| compound | space group | method | remark | ΔHf [eV/atom] | experiment |
|---|---|---|---|---|---|
| NiTi2 | Fm-3m | DFT-PBEsol | - | 0.07 | NiTi2 (Fd-3m): formation enthalpy -80.4 kJ/mol (298 K) |
| TaSi2CGe2 | Cm | DFT-r2SCAN | - | 0.31 | - |
| Al3 As3 Ga1 Sb1 | #160 | DFT-PBEsol | - | -0.29 | - |
| InGa3P4 | Amm2 | DFT-PBE | - | -0.36 | - |
| Al3 Ga1 N4 | #25 | DFT-PBEsol | - | -1.14 | - |
| Mo1 Nb1 Te4 | #187 | rev-vdW-DF2 | - | -0.34 | - |
| Al2 Ga1 In3 N6 | #8 | PET-OMAD-S (machine-learned potential) | - | -0.54 | - |
| W3MoO12 | P4mm | DFT (LDA) | doubtful: it includes the strain energy of another functional's geometry | -2.46 | - |
| O4 Si1 Zn2 | #139 | RPBE | doubtful: it includes the strain energy of another functional's geometry | -1.40 | O4 Si1 Zn2 (R-3): formation enthalpy -1636.7 kJ/mol (298 K) |
| pyrite-type ZnSe₂ | - | rSCAN | doubtful: it includes the strain energy of another functional's geometry | -0.42 | - |
| SnGe3Si2N8 | Pm | DFT-PBEsol | doubtful: it includes the strain energy of another functional's geometry | -0.36 | - |
| Se2 Te2 W1 Zr1 | #10 | DFT-PBEsol | - | -0.56 | - |
| Co1 Fe1 Pt1 | #107 | MACE-MPA-0 (machine-learned potential) | doubtful: it relaxed to a cell whose proportions differ from the given one's by over 8% | -0.09 | - |
| Pb2HfTiS6 | Amm2 | PET-OMat-S (machine-learned potential) | - | -0.94 | - |
| Mo1 Nb1 W2 | #99 | DFT-r2SCAN | doubtful: it includes the strain energy of another functional's geometry | -0.07 | - |
| Al1 Hf2 O8 V1 | #82 | DFT-r2SCAN | doubtful: it includes the strain energy of another functional's geometry | -3.36 | - |
| TiTa2W2Cr | C2/m | DFT-r2SCAN | - | -0.02 | - |
| Al2 As7 Sc5 | #12 | DFT-r2SCAN | - | -1.16 | - |
| Sc2AlN3 | Imm2 | PW91 | doubtful: it includes the strain energy of another functional's geometry | -1.51 | - |
| Mn2RuPtSb2 | Pmn21 | DFT-r2SCAN | doubtful: it includes the strain energy of another functional's geometry | -0.16 | - |
| H12 N6 O4 Pt1 | #12 | r2SCAN+rVV10 | doubtful: the cells may be in different spin or electronic states, so their differences needn't come from the stated change | -0.38 | - |
| SnGe3 | P3m1 | DFT (LDA) | - | 0.06 | - |
| C3 Hf1 Si2 | #156 | optB88-vdW | doubtful: it includes the strain energy of another functional's geometry | 0.50 | - |
| La1 O6 Sb1 Sc2 | #155 | DFT-r2SCAN | doubtful: it includes the strain energy of another functional's geometry | -3.11 | - |